We ran r2SCAN+rVV10 on a zero-bias junction of FE Hf0.5Zr0.5O2(001) (Pca2_1) with N-terminated WN(0001) on both sides (8 cation planes thick, ordered alloy, NiAs-type WN strained to fit the film, abrupt single-domain model, polarization counted from cubic fluorite, at the interface that the polarization points toward) (remark: not checked against measurements; the electrode is strained by up to 7.2%; the relaxation didn't fully converge; an electrode reconstructed; the film reconstructed here) and found that its surface density of contacts between the film's Zr and the electrode's N is 7.6 per nm², its d_min(Zr_film–N_electrode) is 2.19 Å, its average Zr–N contact length (Zr in the film, N in the electrode) is 2.35 Å, its surface density of contacts between the film's Zr and the electrode's W is 11.4 per nm², its d_min(Zr_film–W_electrode) is 3.01 Å and its average Zr–W contact length (Zr in the film, W in the electrode) is 3.40 Å. When a Pca2_1 Hf0.5Zr0.5O2(001) ferroelectric capacitor with VN(110) top and bottom electrodes in short circuit (8 cation planes thick, ordered alloy, rock-salt VN strained to fit the film, single domain, polarization counted from cubic fluorite, at the interface that the polarization points toward) is calculated with r2SCAN+rVV10 (remark: not checked against measurements; the electrode is strained by up to 6.4%; an electrode reconstructed; an interface reacted; the film reconstructed here), the surface density of contacts between the film's Zr and the electrode's N is 8.8 per nm², the d_min(Zr_film–N_electrode) is 2.16 Å, the average Zr–N contact length (Zr in the film, N in the electrode) is 2.45 Å, the surface density of contacts between the film's Zr and the electrode's V is 18.9 per nm², the shortest contact distance between film Zr and electrode V atoms is 2.72 Å and the average Zr–V contact length (Zr in the film, V in the electrode) is 3.34 Å.